At the DFT (r2SCAN) level, Bi substituting for Te (next to 3 Hg and 1 Zn) in Cd2HgZnTe4 (P3m1) (1 in 16) shows a ΔE_sub of 1.38 eV.
At the PBEsol+D3(BJ) level, a Cl substitutional on Se (ClSe) in ordered MgS₀.₅Se₀.₅ (P4̄m2) (site fraction 1/8) (remark: doubtful: it includes the strain energy of another functional's geometry) shows a ΔE_sub of 0.91 eV.
According to PET-OMat-S (machine-learned potential), a Pt substitutional on Ni (PtNi) (site 2 of 2) in Ni₃CoSi₈ (C2/m) (site fraction 1/9) has a ΔE_sub of -0.05 eV.
At the PBE+D3(BJ) level, I substituting for S in In2SeS (R3m) (1 in 7) shows a ΔE_sub of 1.22 eV.
According to MACE-MPA-0 (machine-learned potential), an In substitutional on Sn (InSn) (site 3 of 4) in Sn₈Cu₅Au₃ (P2/m) (site fraction 1/16) has a ΔE_sub of -0.04 eV.
According to revTPSS, an In substitutional on Al (InAl) (site 2 of 3) in Al₅W (P6₃22) (site fraction 1/30) (remark: doubtful: it includes the strain energy of another functional's geometry) has a ΔE_sub of 1.15 eV.
At the DFT (PBE) level, a Mg substitutional on Ag (MgAg) (site 1 of 2) in Ag₃Cl₂Br (Immm) (site fraction 1/15) shows a ΔE_sub of -1.96 eV.
At the PET-OMAD-S (machine-learned potential) level, a Sn substitutional on Al (SnAl) in AlInCdO₄ (R3m) (site fraction 1/4) shows a ΔE_sub of 3.81 eV.
At the DFT (r2SCAN) level, a Ge substitutional on Si (GeSi) (next to 2 Ni, 1 Pd and 4 Pt) in Ni₃Pd₂Pt₃Si₄ (Pm) (site fraction 1/8) shows a ΔE_sub of 0.79 eV.
According to SevenNet-l3i5 (machine-learned potential), a S substitutional on As (SAs) (site 2 of 2) in ordered GaSb₀.₅As₀.₅ (Pmm2) (site fraction 1/6) has a ΔE_sub of -0.09 eV.
At the PET-OMAD-S (machine-learned potential) level, a Sn substitutional on Sb (SnSb) in Ir₃CoHf₄Sb₄ (P4̄3m) (site fraction 1/8) shows a ΔE_sub of 0.26 eV.
According to r²SCAN+rVV10, a Cl substitutional on Te (ClTe) (site 2 of 2) in TaHf₄S₆Te₄ (P3̄m1) (site fraction 1/16) (remark: doubtful: it includes the strain energy of another functional's geometry) has a ΔE_sub of -1.36 eV.
According to PET-MAD-S 1.6 (machine-learned potential), Zn substituting for Mg in MgIn3 (Pm-3m) (1 in 8) has a ΔE_sub of 0.61 eV.
At the DFT (PBE) level, a Cl substitutional on O (ClO) in rutile rhodium(IV) oxide (site fraction 1/16) shows a ΔE_sub of 2.26 eV.
At the MACE-MPA-0 (machine-learned potential) level, Br substituting for S (site 1 of 2) in Cu2In2S3Se (C2) (1 in 12) shows a ΔE_sub of 0.36 eV.
At the DFT-LDA level, a Si substitutional on P (SiP) (site 3 of 3) in Ga₃BP₃Sb (Pmm2) (site fraction 1/12) shows a ΔE_sub of 0.39 eV.
According to DFT (r2SCAN), a B substitutional on C (BC) in Ti₄CN₃ (R3̄m) (site fraction 1/4) has a ΔE_sub of 1.13 eV.
At the PET-MAD-S 1.6 (machine-learned potential) level, Sb substituting for Ge (site 2 of 6) in Ge3Si2 (P1) (1 in 18) shows a ΔE_sub of 0.72 eV.
According to PET-OMat-S (machine-learned potential), a Ga substitutional on Zr (GaZr) in WZrSe₂Te₂ (P3m1) (site fraction 1/4) (remark: doubtful: it includes the strain energy of another functional's geometry) has a ΔE_sub of 1.81 eV.
According to DFT (PBEsol), a Br substitutional on Te (BrTe) (site 1 of 6) in a sheet of BiSb₃Te₆ (site fraction 1/12) (remark: doubtful: it includes the strain energy of another functional's geometry) has a ΔE_sub of -0.17 eV.
According to MACE-MPA-0 (machine-learned potential), a Ge substitutional on Si (GeSi) (site 4 of 4) in ordered W₀.₇₅Mo₀.₂₅Si₂ (P2/m) (site fraction 1/16) has a ΔE_sub of 0.72 eV.
According to DFT (r2SCAN), Zr substituting for Ti in Zn2TiO4 (P4322) (1 in 4) has a ΔE_sub of -0.53 eV.
At the vdW-DF level, a Ga substitutional on Mg (GaMg) in ordered Mg₀.₇₅Zn₀.₂₅O (Pm3̄m) (site fraction 1/12) (remark: doubtful: it includes the strain energy of another functional's geometry) shows a ΔE_sub of 4.56 eV.
According to revPBE, a Hf substitutional on In (HfIn) in Al₃In₂P₄As (Cm) (site fraction 1/6) (remark: doubtful: it includes the strain energy of another functional's geometry) has a ΔE_sub of 0.45 eV.